An O atom (bonded to 3 In and 1 Zn; to 3 In without the defect; 3.03 Å from the defect) at an O vacancy with one H 3.7 Å away (charge -1; as H on metal; the missing O was bonded to 1 In, 1 Ga and 2 Zn; the metals nearest to the vacant site are Zn at 1.6 Å, In at 2.0 Å, In at 2.2 Å, Zn at 2.3 Å and Ga at 3.0 Å) in amorphous In-Ga-Zn oxide (In:Ga:Zn = 4:2:3) was studied in r2SCAN meta-GGA (remark: not checked against measurements; a learned potential made the glass; it may ionize in a larger cell; metals trap two of the electrons, and in HSE06 such forms are almost never as stable as charge +1; without the cell's charged background, about 0.2 eV higher per unit of positive charge; with the core hole its sign may differ), where its O 1s binding energy shift without final-state effects, relative to the O average in the defect-free film equals 0.22 eV and its ΔEB(O 1s, initial state) with respect to the same site in the defect-free cell equals 0.47 eV.
Within r2SCAN meta-GGA, a V_O + NH complex near the a-HfO2/a-SiO2 interface (5.5 Å into the a-SiO2 from interface 1) (remark: one site in one model; not checked against measurements) is found to have a binding energy of NH at the defect relative to a free NH radical (positive if bound), same charge +1 before and after of 4.80 eV, a binding energy of NH at the defect relative to a free NH radical (positive if bound), same charge 0 before and after of 4.78 eV, an energy released on binding a free NH radical with the Fermi level at the top of the amorphous HfO2 valence band of 3.66 eV, a NH binding energy referenced to the isolated radical (Fermi level at the center of the amorphous HfO2 bandgap, positive if favorable) of 4.78 eV and a binding energy relative to an isolated NH radical (positive if bound) with the Fermi level at the conduction band minimum of amorphous HfO2 of 4.78 eV.